* ZrTi5N6 in C2/m, (131) surface: the study of adsorption in HSE06+D4 (starting from r2SCAN's structures) HSE06-D4 E_ad of H -0.19 eV, HSE06-D4 E_ad of Cl -2.39 eV, HSE06-D4 adsorption energy of H relative to that of Cl 2.20 eV
* Ti2GaO in P63/mmc: DFT (r2SCAN) incompressibility 165 GPa
* La17Sn6RuO36 in P1: DFT (r2SCAN) (remark: the magnetic order is undecided) maximum atomic magnetic moment μ_max 2.71 μ_B, spontaneous magnetization 0.06 T, magnetic energy difference ΔE = E_other − E_FM (lowest-energy other order) 0.0 meV per magnetic atom
* In4CdSb4Se in R3m, No. 160: r2SCAN+rVV10 incompressibility 46 GPa
* CsNaTe (cesium sodium telluride) in P4/nmm, No. 129, (001) facet: DFT (r2SCAN) ionisation potential from a semi-local functional 3.00 eV, depth of the conduction band minimum below the vacuum level in semilocal DFT 0.28 eV
* intermetallic Ni8Zn in I4/mmm, No. 139, (301) facet: DFT (r2SCAN) specific surface energy 1.97 J m-2
* MnLiP3O9 in P-6c2, No. 188: r2SCAN+U volume per atom 12.3 Å3/atom
* double perovskite WCrCa2O6: a search for hops corrected in HSE06 (with a learned potential, which alone relaxed some or all structures) HSE06 migration barrier of interstitial Cu along the lowest-energy path 0.614 eV
* layered CoLiO2, (0001) facet, spin-restricted: DFT (r2SCAN) VBM depth below vacuum 2.37 eV
* chalcopyrite SnZnP2 in I-42d, No. 122: NEVPT2 Co²⁺ ⁴A_2 → ⁴T_1(F) transition energy 1.114 eV, d–d excitation energy to the ⁴T_1(P) state of Co(II) 2.47 eV
* HfZr5C4 (hafnium zirconium carbide) in C2/m, No. 12: DFT (r2SCAN) shear modulus of elasticity 103 GPa, E 256 GPa
* YVO3 in Pnma, (121) surface: DFT (r2SCAN) specific surface energy 1.46 J m-2